{"compound": "tantalum diphosphide (TaP2)", "space_group": "I4/mmm, tetragonal", "system": "B_i[0] defect, 27-site supercell", "method": "PBE", "greatest distance moved by any host atom [Å]": 0.207}
{"compound": "HfZrSnS6", "space_group": "P3m1", "system": "neutral Sn interstitial, 36-atom cell", "method": "PBE+D3(BJ)", "greatest distance moved by any host atom [Å]": 2.807}